Formula, Space group, Case, Theory, Remark, Magnetic moment per atom [Bohr magnetons per atom]
Mn3CuPtNi7, Pmmm, -, BEEF-vdW, -, 1.23
Cr3CP, Cmcm, spins ferromagnetic, rev-vdW-DF2, -, 0.09
VSn2S6, C2/m, -, MS-PBEl, -, 0.11
AmS2, P21/m, -, DFT-HSE06, not the ground state, 0.00
MnPt2Sb, I4/mmm, -, DFT (LDA), -, 0.94
FePt2Ni, P4/mmm, +1% uniaxial strain along [100], DFT-PBEsol, -, 1.17
FeCo2PtN, P4/mmm, at 12 GPa, DFT (LDA), -, 1.10
Ti3Co4Al, P4/mmm, -, SCAN, doubtful, 0.37
Np2Te5, P42/nmc, -, DFT-r2SCAN, "doubtful: the k-mesh, or the interpolation on it, may be too coarse", 0.92
InMnGaCl6, P312, -, MS2, -, 0.56
FeCoNi4, C2/m, on the lattice of FePdNi4, DFT-PBEsol, -, 1.13
CrO, P42/mmc, -, DFT-r2SCAN, not the ground state, 1.70
CuS2C2O6F6, P-1, "-1.5% uniaxial strain along [010], other dimensions held", HLE16, -, 0.06
PrPd2In, Fm-3m, -, DFT-PBEsol, -, 0.52
YFeO3, Imma, -, DFT-PBEsol, -, 0.56
Fe3CoPd4, P4/mmm, -, N12, -, 1.45